First-principles data

Compound	Space group	System	Theory	Remark	Vertical emission energy for recombination of a conduction band electron with the defect in charge state +1 [eV]	Vertical optical transition energy for electron ionization at q = 0 [eV]
monoclinic HfO2	P21/c	interstitial H next to interstitial N, net spin 1 μB at charge +1 and 0 μB at charge 0, in a metastable form at charge 0	DD-r2SCAN	one charge is never the lowest (negative U); such values missed their lab check	2.39	5.43